Compound	Symmetry	System	experiment	Method	Remark	Result
ZrAg₂F₆	No. 162	-	-	DFT-LDA	-	orientationally averaged electronic relative permittivity εr,∞ 2.887; directionally averaged long-wavelength refractive index 1.699; birefringence Δn (ne − no) 0.000
Ba3Ta2O8	R-3m	-	-	EV93	-	orientationally averaged electronic relative permittivity εr,∞ 3.511; directionally averaged long-wavelength refractive index 1.874; birefringence Δn (ne − no) 0.037
Rb2PtO2	Immm	-	-	EV93	-	orientationally averaged electronic relative permittivity εr,∞ 4.233; directionally averaged long-wavelength refractive index 2.057
AlGaCaSe₂S₂	No. 4	(010) plane strained biaxially by -0.8%	-	GGA-PBEsol	doubtful	orientationally averaged electronic relative permittivity εr,∞ 5.762; directionally averaged long-wavelength refractive index 2.400
Mg₂Ca₂Sr₂As₃P	No. 8	-	-	r²SCAN	-	orientationally averaged electronic relative permittivity εr,∞ 7.554; directionally averaged long-wavelength refractive index 2.748
Cs2CaCl2I2	I4/mmm	-	-	r²SCAN	-	orientationally averaged electronic relative permittivity εr,∞ 2.843; directionally averaged long-wavelength refractive index 1.686; birefringence Δn (ne − no) 0.021
BiMg₂N₃	No. 36	-	-	GGA-PBEsol	doubtful	orientationally averaged electronic relative permittivity εr,∞ 7.853; directionally averaged long-wavelength refractive index 2.802
SiO₂ (silica)	No. 72	-	SiO2 (amorphous): electronic permittivity = 2.098 (extrapolated from visible refractive index, refractive index dispersion); SiO2 (quartz, P3121): refractive index = 1.544 (at 589 nm, birefringent)	r2SCAN+D4	-	orientationally averaged electronic relative permittivity εr,∞ 2.343; directionally averaged long-wavelength refractive index 1.531